Calculated properties

r2SCAN run on Y2AuSi2 (C2/m) finished: ΔH_f = -0.87 eV atom⁻¹
r2SCAN run on K3NaNp2O6 (C2/c) finished: ΔH_f = -2.65 eV atom⁻¹
r2SCAN+rVV10 run on CsSnSbS₃ (P2₁/m, No. 11) finished: ΔH_f = -0.74 eV atom⁻¹
r2SCAN+rVV10 run on Rb₂CaBrCl₃ (Immm, No. 71) finished: ΔH_f = -2.40 eV atom⁻¹
r2SCAN run on EuAu2GeSi (I4mm) finished: ΔH_f = -0.56 eV atom⁻¹
r2SCAN run on MgTi5Ir6 (Immm) finished: ΔH_f = -0.89 eV atom⁻¹
r2SCAN+U run on BaCuCrF₇ (Cc, No. 9) finished: ΔH_f = -3.09 eV atom⁻¹
r2SCAN run on K₄Pu₃ZrO₁₂ (Im3̄m, No. 229) finished: ΔH_f = -2.80 eV atom⁻¹